Simulation summary

Calculations on La5Pb3P (P63/mcm) (r2SCAN structure) with r2SCAN + Boltzmann transport with a constant mean free path (remark: this method missed its lab check; its Fermi surface is small, so slight doping could change this greatly; the mean Hall coefficient's sign depends on the scattering that is assumed; the bands' parts of the mean Hall coefficient nearly cancel, so unequal scattering could change even its sign) yield an ordinary Hall effect (OHE) coefficient in a weak a-axis magnetic field at 295 K (negative for electrons) of 72.9 ×10⁻¹⁰ m³/C, a low-field ordinary R_H (295 K, H ∥ c) of -267 ×10⁻¹⁰ m³/C and a direction-averaged initial slope dρ_H/dB of the ordinary Hall resistivity at 295 K (negative if electron-like) of -40.2 ×10⁻¹⁰ m³/C. With LAK + Boltzmann transport with a constant mean free path, we obtain for PtPb2 (I4/mcm) (geometry optimized at the r²SCAN level) (remark: the same calculation in r2SCAN missed its lab check; the mean Hall coefficient's sign depends on the scattering that is assumed) an ordinary Hall effect (OHE) coefficient in a weak a-axis magnetic field at 295 K (negative for electrons) of 1.00 ×10⁻¹⁰ m³/C, a low-field ordinary R_H (295 K, H ∥ c) of -0.813 ×10⁻¹⁰ m³/C and a direction-averaged initial slope dρ_H/dB of the ordinary Hall resistivity at 295 K (negative if electron-like) of 0.399 ×10⁻¹⁰ m³/C. With r2SCAN + Boltzmann transport with a constant mean free path, we obtain for hexagonal Nb5Ge3 (geometry optimized at the r²SCAN level) (remark: this method missed its lab check; the mean Hall coefficient's sign depends on the scattering that is assumed) an ordinary Hall effect (OHE) coefficient in a weak a-axis magnetic field at 295 K (negative for electrons) of 10.1 ×10⁻¹⁰ m³/C, a low-field ordinary R_H (295 K, H ∥ c) of -9.31 ×10⁻¹⁰ m³/C and a direction-averaged initial slope dρ_H/dB of the ordinary Hall resistivity at 295 K (negative if electron-like) of 3.62 ×10⁻¹⁰ m³/C. With r2SCAN + spin-orbit coupling + Boltzmann transport with a constant mean free path, we obtain for TaReSi (Ima2) (r2SCAN structure, axes c < a < b) (remark: the same calculation in r2SCAN missed its lab check) an ordinary Hall effect (OHE) coefficient in a weak a-axis magnetic field at 295 K (negative for electrons) of 12.7 ×10⁻¹⁰ m³/C, an ordinary Hall coefficient R_0 at 295 K in a weak field parallel to b (negative for electron-like carriers) of -6.46 ×10⁻¹⁰ m³/C, a low-field ordinary R_H (295 K, H ∥ c) of 3.17 ×10⁻¹⁰ m³/C and a direction-averaged initial slope dρ_H/dB of the ordinary Hall resistivity at 295 K (negative if electron-like) of 3.13 ×10⁻¹⁰ m³/C. Calculations on LuCu2 (Imma) (r2SCAN structure, axes a < b < c) with HSE06 + Boltzmann transport with a constant mean free path (remark: the same calculation in r2SCAN missed its lab check) yield an ordinary Hall effect (OHE) coefficient in a weak a-axis magnetic field at 295 K (negative for electrons) of -0.850 ×10⁻¹⁰ m³/C, an ordinary Hall coefficient R_0 at 295 K in a weak field parallel to b (negative for electron-like carriers) of 0.780 ×10⁻¹⁰ m³/C, a low-field ordinary R_H (295 K, H ∥ c) of 1.52 ×10⁻¹⁰ m³/C and a direction-averaged initial slope dρ_H/dB of the ordinary Hall resistivity at 295 K (negative if electron-like) of 0.482 ×10⁻¹⁰ m³/C. With r2SCAN + Boltzmann transport with a constant relaxation time, we obtain for Y6Pt13Ga4 (Im-3m) (r2SCAN structure) (remark: this method missed its lab check on Hall coefficients for a constant mean free path; the mean Hall coefficient's sign depends on the scattering that is assumed) an ordinary R_H (295 K, B → 0) of -4.00 ×10⁻¹⁰ m³/C. With PBEsol + Boltzmann transport with a constant mean free path, we obtain for Li3Pb (Fm-3m) (geometry optimized at the r²SCAN level) (remark: the same calculation in r2SCAN missed its lab check) an ordinary R_H (295 K, B → 0) of 2.44 ×10⁻¹⁰ m³/C. Calculations on MgGa2 (Pbam) (relaxed using the r2SCAN functional, c the shortest axis and b the longest) with r2SCAN + spin-orbit coupling + Boltzmann transport with a constant mean free path (remark: the same calculation in r2SCAN missed its lab check; so anisotropic that a polycrystal's value can lie far from the mean) yield an ordinary Hall effect (OHE) coefficient in a weak a-axis magnetic field at 295 K (negative for electrons) of 1.03 ×10⁻¹⁰ m³/C, an ordinary Hall coefficient R_0 at 295 K in a weak field parallel to b (negative for electron-like carriers) of -1.12 ×10⁻¹⁰ m³/C, a low-field ordinary R_H (295 K, H ∥ c) of 9.06 ×10⁻¹⁰ m³/C and a direction-averaged initial slope dρ_H/dB of the ordinary Hall resistivity at 295 K (negative if electron-like) of 2.99 ×10⁻¹⁰ m³/C. Calculations on Ti2Pd3 (Cmcm) (structure relaxed with r2SCAN, axes chosen so that a > b > c) with r2SCAN + spin-orbit coupling + Boltzmann transport with a constant mean free path (remark: the same calculation in r2SCAN missed its lab check; the mean Hall coefficient's sign depends on the scattering that is assumed) yield an ordinary Hall effect (OHE) coefficient in a weak a-axis magnetic field at 295 K (negative for electrons) of 0.584 ×10⁻¹⁰ m³/C, an ordinary Hall coefficient R_0 at 295 K in a weak field parallel to b (negative for electron-like carriers) of 1.92 ×10⁻¹⁰ m³/C, a low-field ordinary R_H (295 K, H ∥ c) of 0.830 ×10⁻¹⁰ m³/C and a direction-averaged initial slope dρ_H/dB of the ordinary Hall resistivity at 295 K (negative if electron-like) of 1.11 ×10⁻¹⁰ m³/C. Calculations on Mo2RuB2 (Pnnm) (relaxed using the r2SCAN functional, c the shortest axis and b the longest) with r2SCAN + spin-orbit coupling + Boltzmann transport with a constant mean free path (remark: the same calculation in r2SCAN missed its lab check; the mean Hall coefficient's sign depends on the scattering that is assumed; so anisotropic that a polycrystal's value can lie far from the mean) yield an ordinary Hall effect (OHE) coefficient in a weak a-axis magnetic field at 295 K (negative for electrons) of -1.89 ×10⁻¹⁰ m³/C, an ordinary Hall coefficient R_0 at 295 K in a weak field parallel to b (negative for electron-like carriers) of 1.40 ×10⁻¹⁰ m³/C, a low-field ordinary R_H (295 K, H ∥ c) of 0.804 ×10⁻¹⁰ m³/C and a direction-averaged initial slope dρ_H/dB of the ordinary Hall resistivity at 295 K (negative if electron-like) of 0.105 ×10⁻¹⁰ m³/C. With r2SCAN + spin-orbit coupling + Boltzmann transport with a constant relaxation time, we obtain for D019 ZrNi3 (P63/mmc) (r2SCAN structure) (remark: the same calculation in r2SCAN missed its lab check on Hall coefficients for a constant mean free path; a component's sign depends on the scattering that is assumed; so anisotropic that a polycrystal's value can lie far from the mean) an ordinary Hall effect (OHE) coefficient in a weak a-axis magnetic field at 295 K (negative for electrons) of 15.8 ×10⁻¹⁰ m³/C, a low-field ordinary R_H (295 K, H ∥ c) of 51.5 ×10⁻¹⁰ m³/C and a direction-averaged initial slope dρ_H/dB of the ordinary Hall resistivity at 295 K (negative if electron-like) of 27.7 ×10⁻¹⁰ m³/C. Calculations on LuAuSi (P-6m2) (geometry optimized at the r²SCAN level) with HSE06 + Boltzmann transport with a constant mean free path (remark: the same calculation in r2SCAN missed its lab check; the mean Hall coefficient's sign depends on the scattering that is assumed) yield an ordinary Hall effect (OHE) coefficient in a weak a-axis magnetic field at 295 K (negative for electrons) of -28.1 ×10⁻¹⁰ m³/C, a low-field ordinary R_H (295 K, H ∥ c) of 27.5 ×10⁻¹⁰ m³/C and a direction-averaged initial slope dρ_H/dB of the ordinary Hall resistivity at 295 K (negative if electron-like) of -9.58 ×10⁻¹⁰ m³/C.